Simulation summary

An O atom (bonded to 3 Al at 1.71 to 1.93 Å; 3.0 Å from the defect's centre; 2.9 Å into the amorphous Al2O3 from the interface at the N face (000-1) of GaN) at interstitial H (charge -1; 5.0 Å into the amorphous Al2O3 from the interface at the N face (000-1) of GaN) in a stack of Al2O3 on (0001) GaN was studied in PBEsol ΔSCF on HSE06 geometries (remark: atoms' shifts narrowly missed their lab check; one small model of the interface; the glass has partly ordered), where its ΔBE (O 1s, same atom, with defect minus without) equals -0.26 eV, its initial-state contribution to the O 1s core-level shift relative to the same atom without the defect equals -0.27 eV and its O 1s ΔBE, final-state part (with defect minus without, same atom) equals 0.01 eV. Within optB88-vdW//rev-vdW-DF2, the reaction CH2CHCCH2* → CH2CHCCH* + H* on Rh(211) (remark: not checked against measurements) is found to have a ΔE of reaction with adsorbates at infinite separation of -0.41 eV. The reaction H2O(g) → O(surface) + H2(g) on O-covered Ru(10-10) at a coverage of 26.2 O atoms/nm², starting from the clean surface (cell area 0.92 nm²) was studied in RPBE//r²SCAN+rVV10 (remark: r2SCAN+rVV10 missed its lab check; a rebuilt layer, which a real surface needn't reach; r2SCAN+rVV10's magnetism here may be an artefact), where its mean ΔE_rxn from zero up to this coverage equals 1.10 eV. Within r²SCAN on r²SCAN+rVV10 geometries, a surface Ru atom (bonded to 6 Al and 4 Ru, and to Cl of the adsorbate; 0.1 Å above the adsorbate-free surface's top heavy atom; one of 2 alike) beside reacted BCl3 (split into BCl2 (on Ru) and Cl (on Al and Ru)) on bare RuAl(110) (coverage 1.00 per nm²) (remark: other products may be lower) is found to have a ground-state partial charge on Ru from Bader analysis of -1.53 e and a final-state partial charge on Ru from Bader analysis, including the charge of the core hole of -1.40 e. Within r²SCAN+rVV10, a rearranged form of amorphous Al2O3 with OH, after adsorbing 3.6 HF per nm² (1.11 nm² cell) (remark: a rebuilt layer, which a real surface needn't reach; one patch of a glass that a learned potential made) is found to have a highest occupied energy level in the top half of the slab with respect to vacuum of -6.42 eV and a vacuum-referenced CBM projected on the upper half of the slab of -1.69 eV. Within HSE06 hybrid DFT, oxygen vacancy in a metal-insulator-metal structure with amorphous HfO2 and Ru(0001) electrodes (7.5 angstrom from the electrode's outer atomic plane at interface no. 1, inside non-crystalline HfO2, bonding partners 3 Hf, 10.5×10¹³ per square centimetre) (remark: one site in one model; the defect moves or rebonds away from this site; includes a wider rearrangement of the stack; a lone defect's would differ; run without spin; not checked against measurements) is found to have an E_f(EF,electrode) relative to molecular O2 of 2.74 eV, a gettering energy of this site's O into interior interstitial sites of the electrode (negative = favorable) of 3.81 eV and an energy to move O from this site to the nearer interface (negative if favorable) of -0.75 eV. the product complex (PC) of SiCl3(CH2CH2CH3)(g) + Si(O)(OSiH3)3(g) → SiCl3(CH2CHCH3)(g) + Si(OH)(OSiH3)3(g) (doublet; second reactant: a molecular model of a non-bridging oxygen, which is an Si-O radical; surface modeled: silica) was studied in ωB97X-D3(BJ), where its interatomic distance R(C-H) for the bond cleaved during the reaction equals 5.25 Å, its Mayer bond order (MBO) of the C–H bond cleaved during the reaction equals 0.00, its O–H distance (bond formed in the reaction) equals 0.96 Å and its Mayer bond order (MBO) of the O–H bond created during the reaction equals 0.92. interstitial H near the interface of amorphous SiO2 on amorphous InGaZnO4 (model 2) (5.0 Å from interface 1 in a-InGaZnO4, bonded to 1 O for q = +1 and to 2 In for q = -1, EF at the VBM of a-InGaZnO4, relative to H2 molecules) was studied in HSE06 hybrid DFT (remark: one site in one model; not checked against measurements), where its E^f (q = +1) equals -2.93 eV and its E^f (q = -1) equals 3.92 eV. Within r²SCAN+rVV10//rev-vdW-DF2, the surface step CH3CHCH2* + O* → CH2CHCH2* + OH* on the (111) face of copper (remark: not checked against measurements) is found to have a ΔE of reaction with adsorbates at infinite separation of -0.33 eV. β-Si3N4(0001) with 6.0 Cl and 6.0 NH per nm² was studied in HSE06 ΔSCF on r²SCAN+rVV10 geometries (remark: its lab check passed, but had no case like this), where its Si 2p3/2 binding energy (interior line, about 5 Å deep, referenced to the vacuum level, calibrated to one measured line) equals 106.94 eV and its N 1s binding energy (interior line, about 5 Å deep, referenced to the vacuum level, calibrated to one measured line) equals 402.72 eV. Within r2SCAN meta-GGA, a P_B center in cubic boron arsenide (charge-neutral) (remark: rough, as its electronic state depends on the k-points) is found to have a P off-centering distance d_off of 0.10 Å. Within r²SCAN-D4//ωB97X-D3(BJ), the gas-phase reaction between WO2Cl2 and SiH3 yielding WO2Cl and SiH3Cl by abstraction (remark: the same calculation in ωB97M-V missed its lab check on activation energies; the saddle lies below the separated products; strong spin-orbit coupling is left out) is found to have an activation enthalpy at 298 K relative to the separated reactants on the doublet surface of -8.5 kJ/mol. Within optB88-vdW//r²SCAN+rVV10, the reaction Mo(CO)6 → Mo(CO)5* + CO* on clean Mo(110) (supercell area of 1.12 nm²) (remark: r2SCAN+rVV10 missed its lab check on barriers; a higher saddle may lie on the way) is found to have a transition-state energy relative to the separated reactants of -4.32 eV. Within scalar-relativistic ωB97M-V, an isolated Ba⁰–Re⁰ atom pair (classical trajectories on the repulsive branch of the lowest potential curve found, at the stated c.m. energy) (remark: not checked against measurements) is found to have an elastic momentum-transfer cross section Qm at 100 eV of 5.68 Å², an elastic momentum-transfer cross section Qm at 300 eV of 3.78 Å², an elastic momentum-transfer cross section Qm at 1000 eV of 2.20 Å² and an elastic momentum-transfer cross section Qm at 3000 eV of 1.24 Å². Within DFT-LDA, Y,Gd-codoped polar orthorhombic (Pca2_1) Hf0.5Zr0.5O2 with Y on 3.12% and Gd on 3.12% of the cation sites and compensating vacancies on 1.56% of the O sites (fully relaxed, single Hf15Zr15YGdO63 SQS) is found to have a one third of the trace of the static dielectric tensor at fixed strain of 22.9, a static dielectric tensor component ε11 at fixed strain, with 1 along the long axis a of 20.0, an ε22(0), electronic plus ionic, at fixed strain of 24.4 and a low-frequency dielectric constant along [001], the polar axis, at constant strain of 24.3. Within r2SCAN meta-GGA, Si3Ge (P-4m2) with Ga on 2.08% of the Si sites (7.5×10²⁰ cm⁻³) (ordered alloy, periodic array of neutral dopants, site beside 2 Si and 2 Ge, at the undoped r2SCAN lattice, site symmetry mm2) (remark: not checked against measurements; another form is close in energy, and other methods may prefer it) is found to have a ⟨dNN⟩ around Ga of 2.403 Å, a shortest nearest-neighbour bond length at the gallium atom of 2.387 Å, a maximum nearest-neighbour distance of Ga of 2.419 Å, a Ga offset from the regular lattice position of 0.02 Å, an average bond length of the replaced host atom before doping of 2.379 Å and a mean stress-free linear lattice strain of 0.069 %. A C atom (bonded to H and 2 N; one of 3 alike) of gaseous tris(N,N'-diisopropylformamidinato)indium (In(iPr-fmd)3) (free molecule) was studied in PBEsol ΔSCF on r²SCAN+rVV10 geometries (remark: its lab check passed, but lacked some of these elements), where its binding energy Eb of the carbon 1s level with respect to the vacuum level on a scale anchored to one measured peak equals 291.21 eV and its C 1s BE shift from C with 4 bonded H neighbors in CH4 vapor equals 0.37 eV. Within rev-vdW-DF2, the reaction AlH3Cl* → AlH3* + Cl* on W(110) is found to have an Al-Cl bond length in the transition state (breaking bond) of 2.73 Å, a ν_imag of the transition state (magnitude, slab frozen) of 104 cm^-1, a Q_ads^TS (Bader, net) of -0.59 e and a ZPE correction to the forward barrier of -0.03 eV. Within ωB97M-V//ωB97X-D3(BJ), the gas-phase dissociation SMe⁻ → CH3⁻ + S (parent molecule: methanethiyl radical) (remark: not checked against measurements) is found to have a 0 K dissociation energy of 4.92 eV. Within ωB97M-V without VV10//ωB97X-D3(BJ), gaseous Bi(OH)3 (name: trihydroxobismuth) is found to have a magnitude of the dipole moment of 1.08 D. A Mg_i center in tungstenite (tungsten disulphide) (space group P6_3/mmc) was studied in HSE06 hybrid DFT (remark: a lower state may be missing; a less sure level; may be too deep; a charge may not be stable; this method missed its lab check), where its (2+/1+) defect level above the top of the valence band equals 1.10 eV, its (2+/1+) defect level below the bottom of the conduction band equals 0.49 eV, its (1+/0) defect level above the top of the valence band equals 1.33 eV and its (1+/0) defect level below the bottom of the conduction band equals 0.26 eV. Within r²SCAN+rVV10, rocksalt MgO with 4 Mg replaced by Ca in a supercell of 16 formula units (one special quasirandom structure, stress-free, space group P1, pseudo-cubic axes ordered a ≤ b ≤ c) (remark: not checked against measurements; includes local shifts around the defects) is found to have an avg. Mg polar shift ∥ a of 0.000 Å, an average polar shift of Mg in the b direction of 0.001 Å, an average Mg polar off-centering along c of 0.001 Å and an ionic dipole moment per unit volume from formal charges of 0.1 μC cm⁻². Within HSE06 on r²SCAN geometries, an O atom (bonded to 3 In and 1 Zn; 2.58 Å from the defect) at interstitial H (charge -1; as H on metal; nearest metals In at 1.8 Å, Zn at 2.1 Å, In at 2.6 Å, Zn at 2.8 Å and In at 3.0 Å) in a-InGaZnO (In:Ga:Zn = 4:1:1) (remark: such values missed their lab check; a learned potential made the glass; usually not the lowest form at this charge) is found to have a ¹⁷O quadrupole coupling constant (C_Q) of 2.40 MHz. the Sb_Si substitution at the CSL Σ5 (210)[001] symmetric tilt boundary in CaF2-structured NiSi2 (one impurity atom per 1.30 nm²) was studied in RPBE (remark: not checked against measurements), where its minimum segregation energy over all sites, relative to a substitutional site in bulk NiSi2 (negative if bound) equals -1.29 eV.